DFT results

When TaNb3S10 (P1) is calculated with r2SCAN, the ΔH_f is -0.9 eV atom⁻¹. When HgCN2 (P2_1/c) is calculated with r2SCANh, the theoretical largest E_g near the Fermi energy is 2.711 eV and the theoretical highest occupied to lowest unoccupied eigenvalue gap is 2.711 eV. We ran AM05 on neutral H at an interstitial site in intermetallic Zr3In2Al (P4/mmm) (calculated in a cell of 24 atoms) and found that its DOS within ~0.4 eV of E_F is 0.672 states/eV per atom. When Mg substituting for W in δ-WN (P-6m2) (1 in 18) is calculated with MS1 (remark: doubtful: it includes the strain energy of another functional's geometry), the substitutional energy is -3.5 eV. We ran r2SCAN on the (100) face of intermetallic Zr6PdIn (I4/mmm) (film 8.8 angstroms in thickness) and found that its work function is 3.8 eV. When Ag substituting for Cu in wurtz-stannite MgCu2SiS4 (sublattice concentration 1/8) is calculated with mBEEF (remark: doubtful: it includes the strain energy of another functional's geometry), the substitutional energy is 0.3 eV. We ran PBEsol on intermetallic CeZn2Al2 (I4/mmm) and found that its DOS within ~0.4 eV of E_F is 2.072 states/eV per atom, its electron spin polarization in an energy window around E_F is 49.54 % and its largest local magnetic moment (spin contribution) is 0.594 μB. When Cd4GeSe6 (Cc) is calculated with HSE06, the theoretical largest E_g near the Fermi energy is 1.688 eV and the theoretical highest occupied to lowest unoccupied eigenvalue gap is 1.688 eV. As measured, it has a band gap of 1.77 eV (single crystal, direct, photocurrent quantum yield spectra). We ran HSE06 on Rh substituting for Cu in intermetallic Pt2CuAl (P4/mmm) (sublattice concentration 1/8) and found that its DOS within ~0.4 eV of E_F is 0.241 states/eV per atom. We ran r2SCAN+rVV10 on the (100) face of nickel sulfide (NiS2) (Pnnm) (film 13.6 angstroms in thickness) and found that its surface formation energy is 0.9 J/m^2. When the (11-20) face of intermetallic Ni2CuAl5 (R3m) (film 6.9 angstroms in thickness) is calculated with r2SCAN, the DOS within ~0.2 eV of E_F is 0.532 states/eV per atom. We ran PET-OMat-S (machine-learned potential) on calcium copper silicide (CaCu2Si) (R-3m) and found that its atomic volume is 18 Å³ per atom. When Ac2PH2Br (P-3m1) is calculated with HSE06, the theoretical largest E_g near the Fermi energy is 2.285 eV and the theoretical highest occupied to lowest unoccupied eigenvalue gap is 2.285 eV. When Ba substituting for Y in yttrium indium selenide (YInSe2) (R-3m) (sublattice concentration 1/7) is calculated with revTPSS (remark: doubtful: it includes the strain energy of another functional's geometry), the substitutional energy is 1.2 eV. When Bi substituting for Sn (site 2 of 2) in cadmium tin selenide (CdSn3Se4) (P4/mmm) (sublattice concentration 1/12) is calculated with HSE06, the DOS within ~0.4 eV of E_F is 0.161 states/eV per atom. When a (10-10) slab of intermetallic Mn2Fe3Al4 (thickness: approx. 14 Å, indexing: ordered cell, substitution: In for outermost Al) is calculated with optB88-vdW, the DOS within ~0.2 eV of E_F is 0.883 states/eV per atom, the electron spin polarization in an energy window around E_F is -28.04 % and the largest local magnetic moment (spin contribution) is 3.290 μB. We ran LDA on Rb4SSe (P4/mmm) (remark: doubtful) and found that its hole effective mass (harmonic mean over directions) is 2.616 m0. We ran HSE12 on N substituting for O (site 4 of 6) in Al4GeSiO10 (Amm2) (sublattice concentration 1/30) and found that its theoretical largest E_g near the Fermi energy is 3.983 eV, its theoretical highest occupied to lowest unoccupied eigenvalue gap is 3.983 eV, its net spin magnetic moment per cell is 1 μB and its largest local magnetic moment (spin contribution) is 0.647 μB. When intermetallic MnFeAl (P4/nmm) is calculated with r2SCAN (remark: doubtful), the Hill-averaged shear modulus G_H is 62.28 GPa, the VRH Young's modulus is 158.8 GPa, the elastic tensor component C11 is 160.4 GPa, the elastic tensor component C12 is 103.7 GPa, the elastic tensor component C13 is 97.20 GPa and the elastic tensor component C33 is 145.6 GPa. We ran HISS on a neutral Ge vacancy in Ti6Ge2Si (P31m) (54-atom cell) and found that its DOS within ~0.4 eV of E_F is 0.463 states/eV per atom. When NaLi3Mn2Br4Cl4 (Pm) is calculated with r2SCAN, the total magnetic moment per atom is 0.7 μB/atom. When Bi substituting for As (4-fold site) in Ca2MgRh4As3 (P-4m2) (1 in 12) is calculated with rev-vdW-DF2, the DOS within ~0.4 eV of E_F is 0.470 states/eV per atom. When a neutral As-site vacancy (site 2 of 2) in ordered GaAs0.75Sb0.25 (Pmm2) (calculated in a cell of 32 atoms) is calculated with HSE06, the theoretical highest occupied to lowest unoccupied eigenvalue gap is 0.000 eV. When the (001) face of intermetallic PdHg (P2_13) (film 5.2 angstroms in thickness) is calculated with r2SCAN, the work function is 4.4 eV.